1. TiP-type HfAs: r²SCAN density 10.65 g/cm³, energy above competing phases -192 meV/atom, cohesive energy 5.77 eV/atom, states at Fermi level 0.29 per eV per atom
2. SnNiF4 [P-1, no. 2]: r²SCAN+U density 5.24 g/cm³, energy above competing phases 22 meV/atom
3. BiLi3S3 [R-3, no. 148]: HSE06 with independent particles Abbe number on HSE06's bands 9.7, electronic permittivity by independent particles on HSE06's bands 6.16, absorption coefficient at 193 nm on HSE06's bands 86.21 per μm
4. chalcopyrite SnBeAs2, temperature: 900, bands: hse06, carriers: holes, doping: 19: AMSET without the carriers' screening of phonons (r²SCAN's bands fitted to HSE06's, without spin-orbit coupling) share of polar phonons in the pure crystal's scattering of holes at 900 K 85 %, rate at which polar phonons scatter holes in the pure crystal at 900 K 46.4 per ps, conductivity with 10¹⁹ holes per cm³ at 900 K by AMSET 105 S/cm, Seebeck coefficient with 10¹⁹ holes per cm³ at 900 K by AMSET 452 μV/K
5. Ca3UO6 [P21/c]: r²SCAN energy of formation -3.4 eV per atom [expt.: Ca3UO6 (phase not stated): formation enthalpy = -3305.4 kJ/mol (298.15 K, solution calorimetry)]
6. Al3FeSr2O8 [P21, no. 4]: r²SCAN shear modulus 43 GPa, Young's modulus 108 GPa
7. Ga4GeSb2Te [I-42m, no. 121]: r²SCAN's bands fitted to HSE06's (with spin-orbit coupling) band gap of the bands used, in HSE06 with spin-orbit coupling 0.74 eV
8. B2 FeCo [Pm-3m]: r²SCAN+rVV10 ratio of the second-greatest to the greatest of the three principal plasma energies 1, share of sunlight that a flat surface absorbs 38 %, transmittance of daylight through a film 10 nm thick 26 %, plasmonic quality −ε1/ε2 at 633 nm 0.03, reflectance at 633 nm 53 %, contrast of the reflectance between polarisations at 633 nm 0 points